formula  case  theory  remark  ΔE_seg from a substitutional site in bulk Al₃Sc (negative = attractive) [eV]
Mo occupying an Al site at the coincidence-site-lattice Σ3 (112)[1-10] symmetric tilt boundary in L1_2 Al₃Sc  Al substitutional site, 3.4 Å off the boundary plane, 1 solute/1.64 nm²  r2SCAN meta-GGA  not checked against measurements  0.10
Ni substituting for Al at the coincidence interface of Al₃Sc(111) with two sheets of graphene  substitution at the most compressed Al site, coverage one solute per 0.87 nm², 3:16 surface-cell coincidence, twist 30°, graphene strained 1.8%/1.8%  r²SCAN+rVV10  not checked against measurements; an idealized interface, with no sites tried inside the graphene  0.53